Calculated properties

Calculations on Al2 In1 Sb3 (space group #9) (at 600 K) with r2SCAN+rVV10 yield a cubic forces at classical thermal displacements percent of harmonic of 25, a four phonon percent of heat carrying phonons scattering of 22 and a tunnelling percent of conductivity of 2.
With r2SCAN+rVV10, we obtain for Br1 Hf1 N1 (space group #59) (at 600 K) a cubic forces at classical thermal displacements percent of harmonic of 18, a four phonon percent of heat carrying phonons scattering of 23 and a tunnelling percent of conductivity of 3.
With r²SCAN, we obtain for CuAl3As2Se2 (space group P-4m2) (at 600 K) a cubic forces at classical thermal displacements percent of harmonic of 26, a four phonon percent of heat carrying phonons scattering of 25 and a tunnelling percent of conductivity of 3.
With r²SCAN, we obtain for Ca1 F1 Ge1 (space group #166) (at 300 K) a cubic forces at classical thermal displacements percent of harmonic of 19, a four phonon percent of heat carrying phonons scattering of 8 and a tunnelling percent of conductivity of 6.
With r²SCAN, we obtain for Mg2 O8 Pt3 (space group #12) (at 300 K) a cubic forces at classical thermal displacements percent of harmonic of 13, a four phonon percent of heat carrying phonons scattering of 4 and a tunnelling percent of conductivity of 1.
Calculations on Ba1 Li2 Se4 Si1 (space group #121) (at 600 K) with r2SCAN+rVV10 yield a cubic forces at classical thermal displacements percent of harmonic of 25, a four phonon percent of heat carrying phonons scattering of 14 and a tunnelling percent of conductivity of 9.
Calculations on buetschliite-type K$_{2}$Mn(SeO$_{3}$)$_{2}$ (at 300 K) with r2SCAN+U yield a cubic forces at classical thermal displacements percent of harmonic of 17, a four phonon percent of heat carrying phonons scattering of 36 and a tunnelling percent of conductivity of 25.
With r2SCAN+rVV10, we obtain for In5 La3 S12 (space group #230) (at 600 K) a cubic forces at classical thermal displacements percent of harmonic of 28, a four phonon percent of heat carrying phonons scattering of 10 and a tunnelling percent of conductivity of 31.
Calculations on Ba1 Sr3 Te4 (space group #221) (at 300 K) with r2SCAN+rVV10 yield a cubic forces at classical thermal displacements percent of harmonic of 19, a four phonon percent of heat carrying phonons scattering of 14 and a tunnelling percent of conductivity of 4.
With r²SCAN, we obtain for LaYO3 (space group Ibca) (at 600 K) a cubic forces at classical thermal displacements percent of harmonic of 21, a four phonon percent of heat carrying phonons scattering of 6 and a tunnelling percent of conductivity of 22.
With r²SCAN, we obtain for Ca1 Cu2 F8 Sr1 (space group #82) (at 300 K) a cubic forces at classical thermal displacements percent of harmonic of 23, a four phonon percent of heat carrying phonons scattering of 16 and a tunnelling percent of conductivity of 32.
Calculations on B10 Ca1 La2 O19 (space group #5) (at 300 K) with r²SCAN yield a cubic forces at classical thermal displacements percent of harmonic of 11, a four phonon percent of heat carrying phonons scattering of 8 and a tunnelling percent of conductivity of 8.